Calculated properties

| compound | symmetry | system | theory | remark | lowest Γ-point phonon frequency excluding acoustic modes (imaginary reported as negative) [1/cm] |
|---|---|---|---|---|---|
| VCu3 | P63/mmc | - | PBEsol | not the ground state | 97.77 |
| C6H18Cr2N12 | R-3, no. 148 | at 1 GPa | rVV10 | - | 65.61 |
| Co1 Cr1 Fe6 | I4/mmm, no. 139 | - | PET-OMat-S (machine-learned potential) | - | 173.5 |
| C2H3P | Cmc21, no. 36 | at 4.5 GPa | vdW-DF3-opt2 | - | 112.1 |
| ordered MgS0.6Se0.4 | Immm, no. 71 | - | PBEsol | - | 91.74 |
| Cs3 F3 Mo1 O3 | R3, no. 146 | - | PET-MAD-S 1.6+D3(BJ) (machine-learned potential) | - | 45.43 |
| Ce1 Mg1 Ni2 P2 | P-3m1, no. 164 | - | SevenNet-l3i5 (machine-learned potential) | - | 83.71 |
| Li4UO5 | I4/m | +1.5% biaxial strain in the (001) plane | HSE06 | - | 118.5 |